Calculated properties

PBE0-D3(BJ)/SMD//B3LYP-D4 run on the aqueous cleavage of the Si-Si bond of SiH(SiH3)2-SiH3 (a cluster model of silicon) by HF2⁻, no further explicit waters, etchant at 1 mol/L, direct path with no adduct (remark: this method missed its lab check; the change with temperature is unreliable; B3LYP-D4 and ωB97M-V disagree, so the saddle may be misplaced; a lower path may exist; with so few waters the barrier may be far off) finished: log10 of the Eyring rate per bond in s⁻¹ (80 °C, 1 mol/L of etchant) = -1.7
r2SCAN ΔSCF on r2SCAN+rVV10 geometries run on Mo(110) (clean surface), Si atom (bonded to 2 H, and to 4 Mo of the surface) of intact adsorbed SiH2, surface concentration Γ = 0.89 nm⁻² (remark: its lab check passed, but had no case like this; at best metastable, as a reacted form is lower) finished: core-level Si 2p3/2 binding energy (from the Fermi level, calibrated to one measured line) = 99.10 eV
ωB97M-V/SMD//B3LYP-D4 with 12 explicit outer waters and a learned potential's vibrations run on aqueous conversion of [Mg(C10H12N2O8)(H2O)]²⁻ (pentagonal bipyramidal, singlet, ligand bound by 2 amine N and 4 carboxyl O) to [Mg(C10H12N2O8)]²⁻ (octahedral, singlet, ligand bound by 2 amine N and 4 carboxyl O), balanced by liquid water; ligand, in any protonation state: ethylenediaminetetraacetate (remark: not checked against measurements; unsure by about 10 kJ/mol) finished: standard Gibbs energy change at 25 °C = 5.0 kJ/mol
PBEsol on r2SCAN geometries run on excess Rh atom in non-crystalline Ta3N5, mean of per-cell minimum-energy sites (remark: not checked against measurements; a learned potential made the glass) finished: transition level above valence band (+3/+1) = 0.78 eV
DD-r2SCAN run on rhombohedral LaAlO3 (R-3c), Cu on Al's site, net spin 2 μB at charge 0 and 1 μB at charge -1 finished: mass-weighted displacement ΔQ between the charge states (0/-1) = 2.06 amu^½ Å, largest displacement of an atom between the charge states (0/-1) = 0.11 Å
r2SCAN run on amorphous phase of In-Ga-Zn-O with 3:1:1 cation stoichiometry, In atom (bonded to 6 O; 3.72 Å from the defect) at an O vacancy holding one H (charge +1; as H on metal; the missing O was bonded to 2 In, 1 Ga and 1 Zn; nearest metals Ga at 1.7 Å, In at 2.2 Å, In at 2.3 Å, Zn at 2.7 Å and Ga at 3.2 Å) (remark: not checked against measurements; a learned potential made the glass; includes a lasting rearrangement of the glass; without the cell's charged background, about 0.2 eV higher per unit of positive charge; with the core hole its sign may differ) finished: initial-state In 1s binding-energy shift (relative to its element's mean in the defect-free film) = -0.33 eV, initial-state In 1s binding-energy shift (relative to the same atom without the defect) = -0.06 eV
PBEsol on rescaled r2SCAN geometries run on TiAlN2 (I41/amd), bound P–vacancy pair, with the vacancy on the Ti site,, P with 3 NN N, one host atom moved: Al_Al → Al_Ti (remark: not checked against measurements; the small cell strains the interstitial, raising its energy; the lone vacancy reconstructs, with one Al atom moved from its own site to a site of Ti) finished: binding energy of interstitial P to the vacancy (positive if they attract, without zero-point energy) = 4.57 eV, binding energy of interstitial P to the vacancy (positive if they attract, with zero-point energy from r2SCAN) = 4.59 eV
HSE06 run on a Ga dangling bond (backed by three N) with added F near the interface of Si3N4 on the polar faces of GaN, 0.6 Å into the GaN from interface 1, the Ga face, (0001), of GaN against Si3N4 (remark: one site in one model; the passivant also bonds to other atoms) finished: net spin moment (charge state +1) = 1 μB, length of the F atom's shortest bond, to Si (charge state +1) = 1.835 Å, intrinsic atomic orbital (IAO) charge of the F atom (charge state +1) = -0.48 e, largest Hirshfeld spin of one atom, on N (charge state +1) = 0.58 μB